DFT results

GaPt₂Zr₂ (space group C2/c), (010) face, 8.4 Å thick layer
functional: vdW-DF2
remark: doubtful: it includes the strain energy of another functional's geometry
surface energy per unit area: 1.31 J/m²

AgBa₂SbO₆ (space group I4/m), (100) face, 5.6 Å thick layer
functional: DFT (PBEsol)
surface energy per unit area: 0.91 J/m²

ordered CdS₀.₈Se₀.₂ (space group I-4), (100) face, 18.6 Å thick layer
functional: DFT-LDA
remark: doubtful: it includes the strain energy of another functional's geometry
surface energy per unit area: 0.86 J/m²

ordered Ga₀.₈Al₀.₂Sb (space group I-4), (100) face, 14.5 Å thick layer
functional: WC
remark: doubtful: it includes the strain energy of another functional's geometry
surface energy per unit area: 0.70 J/m²

NaIBr2 (space group P63/mmc), (11-20) surface, 4.6 Å film
functional: DFT (PBEsol)
surface energy per unit area: 0.07 J/m²

Ni5Ga6 (space group Immm), (001) surface, 17.8 Å film
functional: GAM
remark: doubtful: it includes the strain energy of another functional's geometry
surface energy per unit area: 1.51 J/m²

HfCoSi (space group I4/mmm), (100) surface, 9.2 Å film
functional: r²SCAN+rVV10
surface energy per unit area: 2.91 J/m²

Ni₇Zr₂ (space group C2/m), (001) face, 17.9 Å thick layer
functional: SOGGA
remark: doubtful: it includes the strain energy of another functional's geometry
surface energy per unit area: 2.56 J/m²

In₃RhCa₃Ge₂ (space group P-62m), (10-10) face, 6.3 Å thick layer
functional: r2SCAN meta-GGA
surface energy per unit area: 1.01 J/m²

PtNbSi (space group Pnma), (110) face, 4.9 Å thick layer
functional: HSE06 hybrid DFT
remark: doubtful: it includes the strain energy of another functional's geometry
surface energy per unit area: 2.28 J/m²

TaIr3 (space group R-3m), (0001) surface, 4.5 Å film
functional: HSE12s
remark: doubtful: it includes the strain energy of another functional's geometry
surface energy per unit area: 2.95 J/m²

AlFe₅Ti₄ (space group P4/mmm), (110) face, 4.1 Å thick layer
functional: DFT (PBEsol)
remark: doubtful
surface energy per unit area: 2.56 J/m²

PtTi₂ScN (space group I4/mcm), (100) face, 11.4 Å thick layer
functional: GAM
remark: doubtful: it includes the strain energy of another functional's geometry
surface energy per unit area: 2.02 J/m²

Pb₆S₅Te (space group C2/m), (010) face, 12.8 Å thick layer
functional: AM05
remark: doubtful: it includes the strain energy of another functional's geometry
surface energy per unit area: 0.40 J/m²

AgCu6 (space group Immm), (010) surface, 3.5 Å film
functional: HSE06 hybrid DFT
remark: doubtful: it includes the strain energy of another functional's geometry
surface energy per unit area: 1.30 J/m²

ordered HgSe₀.₄Te₀.₆ (space group I-4m2), (100) face, 4.5 Å thick layer
functional: PET-MAD-S 1.6 (machine-learned potential)
surface energy per unit area: 0.16 J/m²

SnZnRh (space group F-43m), (110) face, 6.4 Å thick layer
functional: HISS
remark: doubtful: it includes the strain energy of another functional's geometry
surface energy per unit area: 1.17 J/m²

Ga₂CuPt₄La (space group R-3m), (11-20) face, 8.5 Å thick layer
functional: r²SCAN+SOC
remark: doubtful: it includes the strain energy of another functional's geometry
surface energy per unit area: 1.39 J/m²

CrMo₃ (space group P4/mmm), (110) face, 4.3 Å thick layer
functional: HISS
remark: doubtful: it includes the strain energy of another functional's geometry
surface energy per unit area: 3.44 J/m²

Mo₂V₃ (space group R-3m), (11-20) face, 6.3 Å thick layer
functional: DFT (PBEsol)
surface energy per unit area: 3.06 J/m²

Ag₂YLa (space group Fm-3m), (110) face, 5.2 Å thick layer
functional: r2SCAN meta-GGA
surface energy per unit area: 0.91 J/m²

orthorhombic perovskite strontium stannate (space group Pnma), (001) face, 11.4 Å thick layer
functional: r2SCAN meta-GGA
surface energy per unit area: 1.41 J/m²

AuAl (space group Pnma), (010) surface, 8.8 Å film
functional: HSE06 hybrid DFT
remark: doubtful: it includes the strain energy of another functional's geometry
surface energy per unit area: 1.18 J/m²

In₃Ir (space group Pnma), (110) face, 13.9 Å thick layer
functional: HSE06 hybrid DFT
remark: doubtful: it includes the strain energy of another functional's geometry
surface energy per unit area: 0.91 J/m²